DFT results

At the r2SCAN meta-GGA level, AlHf3C4 in Pm-3m shows a formation energy of -0.58 eV per atom. According to phonons alone in r²SCAN, at 300 K, NiYC in P4_2/mmc has an electron λ_mfp (300 K, r2SCAN) of 20.2 nm. According to the Boltzmann equation for a metal (on r²SCAN's electron-phonon coupling, with PBEsol's spin-orbit correction), Ir2LaB2 in Fddd (spin-orbit: if heavy) has an intrinsic (phonon-limited) resistivity ρ at 300 K of 55.97 μΩ-cm, a r2SCAN electron-phonon resistivity at 300 K in the lowest-resistivity direction, including any SOC correction of 35.38 μΩ-cm, a r2SCAN electrical resistivity anisotropy ratio (max/min, including any SOC correction) of 2.57, a r2SCAN electron mean free path at 300 K, including any spin-orbit correction of 3.8 nm, an electron transport relaxation time τ_tr at 300 K (Drude model, r2SCAN, incl. any SOC correction) of 7.9 fs and an electrical resistivity of a square nanowire 8 nm wide at 300 K (r2SCAN, with any SOC correction) of 45.6 μΩ-cm. At the HSE06 hybrid DFT level, ScAgBa2O4 in P4/mmm shows a calculated energy gap of 3.21 eV.